Simulation summary

Formula; System; Functional; Remark; Result
low-quartz SiO₂ (0001) surface capped with F at 9.7 atoms per nm²; etch step (*O)2SiF2 + H(g) → (*O)SiHF2 + *O• (H• breaking the Si-O back bond, from the Si side), 1.44 nm² cell; RPBE//r2SCAN+rVV10; not checked against measurements; "adsorption energy before reaction (negative if bound) 0.05 eV; reaction energy (from the separated reactants to the product) 1.72 eV"
aminated monoclinic HfO2(001), with 3.8 bridging NH2 and 3.8 bridging OH per nm²; "F atom (bonded to Hf of the surface; accepting an H bond from N; one of 2 alike) of reacted ClF3 (split into ClF (with no bond to the surface) and 2 × F (on Hf)), coverage 0.95 per nm²"; HSE06 ΔSCF on r2SCAN+rVV10 geometries; "its lab check passed, but had no case like this; the surface is metastable, as it has a lower form; other products may be lower"; core-level F 1s binding energy (from the vacuum level of the adsorbate-free surface, calibrated to one measured line) 687.94 eV